Formula & Symmetry & Functional & Isotropic shear modulus μ (Hill approximation) [GPa] & Hill-averaged Young's modulus [GPa] & Hill-averaged Poisson ratio & Polycrystalline P-wave velocity [km s⁻¹] & Transverse elastic wave velocity in the polycrystal [km s⁻¹] \\
\hline
Rb2CaI3Cl & Immm & DFT (PBEsol) & 5.69 & 15.14 & 0.331 & 2.527 & 1.270 \\